First-principles data

compound & space group & theory & calculated band gap [eV] \\
\hline
Tl2Cs3Br9 & #164 & r2SCAN+rVV10 & 0.31 \\